Calculated properties

Within r²SCAN+rVV10, glassy Ge0.49Te0.32Se0.19 (remark: a learned potential made the glass) is found to have a density of 5.27 g/cm³.